Compound; System; Method; Remark; log10 of the net turnover frequency in s⁻¹ at 150 °C, neglecting competing reactions; log10 of the net turnover frequency in s⁻¹ at 250 °C, neglecting competing reactions; log10 of the net turnover frequency in s⁻¹ at 350 °C, neglecting competing reactions; log10 of the net turnover frequency in s⁻¹ at 450 °C, neglecting competing reactions
amorphous SiO2 surface with an OH density of 4.1 nm⁻²; "reaction C2H5O* → C2H4 + OH* at a full inhibitor layer of ethanol (bound by EtOH + OH* → C2H5O* + H2O; 3.4 per nm²), cell footprint 1.45 nm²"; transition-state theory on ωB97M-V//r²SCAN+rVV10; "r2SCAN+rVV10 missed its lab check on layers' densities and losses; one patch of a glass that a learned potential made; the slab has a lower form; with estimated vibrations"; -18.0; -12.1; -8.1; -5.3